Computed values

monoclinic C34H20 in #5 by r²SCAN+rVV10 → m_e* at 9° from [10−1] 3.9 m_0, m_e* at 19° from [101] 6.3 m_0
rambergite (manganese monosulfide) by r²SCAN shifted to the HSE06 gap → refractive index in the long-wavelength limit 2.26, electronic contribution to the dielectric constant 5.11, index of refraction at 589 nm 2.36, optical birefringence (λ → ∞) 0.026, birefringence (λ = 589 nm) 0.033, Abbe number (ν_d) 17; vs experiment: refractive index 2.45 (wurtzite, at 589 nm, mean over directions), electronic permittivity 6 (γ)
orthorhombic AuCu2Zn8 in #44 by r²SCAN → volume 14 Å³ per atom
monoclinic Cu4Gd4K2S9 in #12 by HSE06 → calculated band gap 1.7 eV
tetragonal GaPt2SiSr in #129 by r²SCAN → perceptual lightness L* 81, CIELAB a* 3, CIELAB b* 2, CIELAB chroma C* 4
cubic Be17Ru3 in #204 by r²SCAN → 11 component of the elastic stiffness tensor in Voigt notation 326 GPa, 12 component of the elastic stiffness tensor in Voigt notation 74.5 GPa, 44 component of the elastic stiffness tensor in Voigt notation 126 GPa
monoclinic Ca2Pd2Sn in #15 by r²SCAN → optical reflectivity R at 450 nm 49 %, optical reflectivity R at 550 nm 56 %, optical reflectivity R at 633 nm 60 %, optical reflectivity R at 650 nm 60 %
trigonal Br6CsScV in #149 by r²SCAN+U+rVV10 → electron effective mass 18.00 m_0
tetragonal Ba3O7Sn2 in #139 by r²SCAN → B/G ratio 1.83, longitudinal speed of sound 5.64 km s⁻¹, speed of sound (transverse waves) 3.17 km s⁻¹, v_m 3.53 km s⁻¹, Debye characteristic temperature 422 K, minimal lattice thermal conductivity (k_min) 1.1 W/mK
orthorhombic La4PtTe3 in #65 by r²SCAN+rVV10 → shear modulus G 27.0 GPa, elastic modulus (E) 70.2 GPa, lateral contraction ratio ν 0.30, ρ 7.23 g/cc, bulk modulus under hydrostatic loading 58.4 GPa, A^U 1.2
tetragonal Ac3N5Pa2S2 in #139 by r²SCAN → energy spacing of the two uppermost valence bands 0.00 eV
cubic Ba2GaNbO6 in #225 by r²SCAN → electron effective mass 1.80 m_0